First-principles data

Calculations on the oxidative addition step Ir(acac)(CO)2 (g) + CH3CH2I (g) → Ir(C2H5)(acac)I(CO)2 (g) (acac: acetylacetonate) with transition-state theory with Eckart tunneling on r²SCAN-D4//ωB97X-D3(BJ) (remark: the same calculation in ωB97M-V missed its lab check on rates; may be far slower at low pressure; backside and radical paths weren't searched) yield a log₁₀ of the rate coefficient in cm³ molecule⁻¹ s⁻¹ at 100 °C in the high-pressure limit of -36.2, a log₁₀ of the rate coefficient in cm³ molecule⁻¹ s⁻¹ at 200 °C in the high-pressure limit of -31.7, a log₁₀ of the rate coefficient in cm³ molecule⁻¹ s⁻¹ at 300 °C in the high-pressure limit of -28.8 and a log₁₀ of the rate coefficient in cm³ molecule⁻¹ s⁻¹ at 400 °C in the high-pressure limit of -26.7.

Calculations on an O atom (neighbours Zn at 1.87 Å (which has 4 O), Zn at 1.96 Å (4 O), In at 2.03 Å (5 O)) in amorphous In-Zn oxide (In:Zn = 1:3) (defect-free, quenched sample 3, 1 eV broadening, energy scale calibrated to ZnO's measured peak) with LAK with a full core hole on r²SCAN geometries (remark: not checked against measurements; a learned potential made the glass) yield a cross section at the 1st of 3 maxima in the O K-edge NEXAFS spectrum of 0.78 Mb, an O K-edge XAS peak cross-section (peak 2 of 3) of 0.70 Mb and an O K-edge absorption cross section at the 3rd of 3 peaks of 0.49 Mb.

Calculations on the reaction O-H* + AlMe2Cl → O-AlMeCl* + CH4 (first ligand exchange) on hydroxylated monoclinic HfO2(-111), with 2.3 terminal OH and 2.3 bridging OH per nm² (1.31 nm² supercell) with r²SCAN+rVV10 yield a vacuum-referenced highest occupied level of the reacted slab once any volatile product has desorbed of -7.16 eV, an energy of the slab's lowest unoccupied state relative to the vacuum level after reaction and removal of any gas-phase product of -2.33 eV and a Δμ⊥ per cell after the step vs. the surface before it (positive outward, any gas product removed) of -0.11 e Å.

Calculations on ABC-type thermal ALD of TiSi2 (A = TiI4, B = Si2Cl6, C = H2) on the Si-terminated C54-TiSi2(111) surface (doses: 10 Pa for 2 s then 100 Pa for 10 s then 100 Pa for 10 s, with 5 s purges) with a mean-field microkinetic model on RPBE//rev-vdW-DF2 (worse than guessing on published processes) (remark: this model missed its lab check; saturation is unsure, as dense layers rebuild the surface; no growth of TiSi2; that may be false, as this functional puts deposition too far uphill) yield a net Si atom uptake per ALD cycle at 100 °C of 0.00 atoms/nm², a net Ti atom uptake per ALD cycle at 100 °C of 0.00 atoms/nm², a net Si atom uptake per ALD cycle at 200 °C of 0.00 atoms/nm², a net Ti atom uptake per ALD cycle at 200 °C of 0.00 atoms/nm², a net Si atom uptake per ALD cycle at 300 °C of 0.00 atoms/nm² and a net Ti atom uptake per ALD cycle at 300 °C of 0.00 atoms/nm².

With PBE0-D3(BJ)/SMD//B3LYP-D4 with no outer waters, we obtain for [TaO(OH)3(H2O)2](aq) + C3H7NO3 ⇌ [Ta(C3H6NO3)(OH)4](aq) + 2 H2O (ligand, in any protonation state: L-serinate) (remark: not checked against measurements, and ωB97M-V/SMD's mean absolute error on binding constants is 8.1 log units) a log_10 K (25 °C) of 8.1.

Calculations on an isolated pair of neutral C and Ca atoms (lowest electronic state found) with scalar-relativistic r²SCAN yield an excitation energy from the lowest to the next electron configuration found at 1.6 Å of 0.02 eV, an excitation energy from the lowest to the next electron configuration found at 1.8 Å of 0.15 eV and an excitation energy from the lowest to the next electron configuration found at 2 Å of 0.54 eV.

Calculations on the reaction HBr(g) → Br(surface) + 1/2 H2(g) on (010) surface of NiSi (indexed in Pnma with b as the shortest axis), initially clean, following adsorption of 0.9 bromine atoms per nm² (1.13 nm² surface cell) with RPBE//r²SCAN+rVV10 (remark: not checked against measurements; the starting surface has a lower form) yield an integral reaction energy at this coverage, averaged from zero coverage of -1.21 eV.

Calculations on Na at the Ge position in orthorhombic germanium selenide with DD-RSH-CAM + a hydrogenic model with r²SCAN's band mass (remark: this method missed its lab check) yield a trap level Et − Ev (0/1-) of 0.04 eV and a trap depth Ec − Et (0/1-) of 1.24 eV.

With GGA-PBEsol, we obtain for AlN (wurtzite), Y content 8.33% of cation sites ((0001) film, biaxial strain ε = +1%, one Al44Y4N48 quasirandom cell, no domain walls) (remark: the same calculation in r2SCAN+rVV10 missed its lab check) a d33,f along the film normal of 7.24 pm/V.

With r²SCAN, we obtain for a Ga-on-N antisite in GaN (gallium nitride) (spin magnetic moments of 3 and 2 μB in charge states +1 and 0, respectively) (remark: this method missed its lab check) a trap level Et − Ev (1+/0) of 1.57 eV and a trap depth Ec − Et (1+/0) of 0.79 eV.

Calculations on one Fe atom on free-standing monolayer 1H-MoS2 with a vacancy of one Mo and all its six S neighbours (where it lands, in a periodic sheet of 74 atoms) with HSE06+rVV10 on r²SCAN+rVV10 geometries yield a top filled electronic level, measured from the vacuum level on the side where the atom sits of -6.11 eV and an E_LUMO vs. vacuum level on the side with the atom of -5.58 eV.

With rev-vdW-DF2, we obtain for the reaction Al(CH3CH(CH2)CH3)* → Al* + CH3CH(CH2)CH3* on Al-terminated γ-TiAl(110) (remark: this method puts whole depositions too far uphill) an energy of reaction with all species adsorbed separately of 1.09 eV.

Calculations on gaseous Rh(Me-amd)(C2H4) (name: (N,N'-dimethylacetamidinato)(ethylene)rhodium) with binary-encounter-Bethe (BEB) theory on Hartree-Fock orbitals with an ωB97M-V threshold (remark: not checked against measurements; Hartree-Fock's electronic state may differ from DFT's) yield a Maxwellian EII rate coefficient at kT_e = 2 eV of 1.3e-15 m³/s, a Maxwellian EII rate coefficient at kT_e = 3 eV of 7.5e-15 m³/s, a Maxwellian EII rate coefficient at kT_e = 5 eV of 3.9e-14 m³/s and a Maxwellian EII rate coefficient at kT_e = 10 eV of 1.8e-13 m³/s.

Calculations on HF* → F* + H* on Ru(0001) with rev-vdW-DF2 (remark: this method missed its lab check) yield an energy barrier for the surface reaction from the adsorbed initial state of 0.35 eV and a transition-state energy relative to the gas-phase reactant of 0.13 eV.

With HSE06 on r²SCAN geometries, we obtain for an O atom (bonded to 2 In and 2 Zn; 2.70 Å from the defect) at interstitial H (charge -1; as H on metal; nearest metals Zn at 1.6 Å, Zn at 1.7 Å, Ga at 3.0 Å, In at 3.1 Å and Zn at 3.1 Å) in low-density non-crystalline InGaZnO4 (mass density 5.24 g/cm³) (remark: such values missed their lab check; a learned potential made the glass; usually not the lowest form at this charge; includes a lasting rearrangement of the glass) a ¹⁷O C_Q of -1.65 MHz.

Calculations on SiC [P63mc] (4H polytype, in compression along [0001], other stresses relaxed) with r²SCAN yield a true compressive stress at 0.8% compression of 4.63 GPa, a true compressive stress at 2% compression of 11.8 GPa, a true compressive stress at 4% compression of 24.3 GPa, a true compressive stress at 6% compression of 37.1 GPa, a true compressive stress at 8% compression of 50.2 GPa and a true compressive stress at 10% compression of 62.9 GPa.

Calculations on aqueous-phase Hf–O bond breaking by the HF2⁻ anion in hafnium silicate modeled by the Hf(OH)3-OSi(OH)3 cluster (1 M etchant, 3 more waters treated explicitly, bond from the metal to the incoming group forms first) with PBE0-D3(BJ)/SMD//B3LYP-D4 (remark: this method missed its lab check; rough, as its top isn't a saddle; the metal has fewer neighbors than in many solids, so may react far more easily than its film; the metal may hold too few waters; ωB97M-V's barriers on metals are below measured ones; forms with a further bridge, which can be much lower, were left out) yield a maximum Gibbs energy rise from the reactants or any minimum to a later transition state at 25 °C of 52.4 kJ/mol and a log10 of the Eyring rate constant per bond (s⁻¹) at 25 °C and 1 M etchant of 3.6.

With HSE, we obtain for oxygen-vacancy–fluorine complex near the amorphous SiO2/amorphous InGaZnO4 interface (model no. 2) (1.2 Å from interface 1 on the amorphous InGaZnO4 side) (remark: one site in one model; shallow levels aren't counted) a stable defect charge from VBM to CBM of amorphous InGaZnO4 of 1 e.

With r²SCAN, we obtain for Br on O's site in bixbyite In2O3 [Ia-3] (charge +1) (remark: such values missed their lab check, which had only other elements) an In 3d XPS binding energy shift from the pristine host (initial-state approximation, one atom 2.5 Å away from the defect center) of 0.78 eV, a mean initial-state In 3d binding energy shift of 2 atoms at 2.6 Å from the defect centre, relative to the pristine crystal of 0.83 eV and an In 3d XPS binding energy shift from the pristine host (initial-state approximation, one atom 2.7 Å away from the defect center) of 0.81 eV.

With ωB97X-D3(BJ), we obtain for the gas-phase reaction HfI4 + cyclo[OSiH2OSiH2OSiH2] → Hf(OSiH2OSiH2OSiH2I)I3 (second reactant: a molecular model of a siloxane ring of three Si; surface modeled: silica) a ΔS‡ (298 K, 1 bar, singlet path, vs. separated reactants) of -173.7 J/(mol K) and a zero-point energy correction to the activation enthalpy from separated reactants (singlet pathway) of 2.1 kJ/mol.

With HSE, we obtain for the tetragonal (P42/nmc) phase of ZrO2 doped with Mn on 3.12% of cation sites, with 1.56% of the O sites vacant for charge compensation (0 GPa, Zr31MnO63 quasirandom supercell, single configuration) (remark: not checked against measurements) a shortest cell edge in the pseudocubic setting of 5.078 Å, an intermediate edge length of the pseudocubic cell of 5.078 Å and a max(apc, bpc, cpc) of 5.189 Å.

With rev-vdW-DF2, we obtain for Co interstitial inside the layer of free-standing monolayer 1T-PtSe2 (remark: the same atoms are lower as another defect; such values missed their lab check) a trap level Et − Ev (1+/0) of 0.02 eV, a trap depth Ec − Et (1+/0) of 1.29 eV and a position of the +1/0 defect transition level relative to E_vac of -5.84 eV.

Calculations on an O atom (neighbours Zn at 1.93 Å (which has 4 O), In at 2.04 Å (5 O), In at 2.20 Å (6 O)) in amorphous phase of In-Ga-Zn-O with 1:2:1 cation stoichiometry (quenched, defect-free, sample ID 1, 1 eV broadening applied, energy calibrant: measured ZnO peak) with r²SCAN with half a core hole (remark: not checked against measurements; a learned potential made the glass) yield a cross section at the 1st of 3 maxima in the O K-edge NEXAFS spectrum of 1.15 Mb, an O K-edge XAS peak cross-section (peak 2 of 3) of 0.74 Mb and an O K-edge absorption cross section at the 3rd of 3 peaks of 0.66 Mb.

With ωB97M-V//ωB97X-D3(BJ), we obtain for the gas-phase ion-pair formation e⁻ + Ir(acac)(C2H4) → Ir(acac)⁻ + C2H4⁺ + e⁻ (acac: acetylacetonato) (remark: not checked against measurements; a ground state's spin is unsure) an Eth (thermochemical, 0 K) of 11.98 eV.